Task: estimate the LDA result for a neutral Zr-on-Ge antisite (site 2 of 2) in HfZrGe2O8 (space group I-4) (24-atom cell, from the pure elements) (remark: doubtful: it includes the strain energy of another functional's geometry).
Answer: formation enthalpy -5.43 eV

Task: estimate the LDA result for r-BN (space group R3m).
Answer: directionally averaged hole effective mass (harmonic mean) 0.879 m_0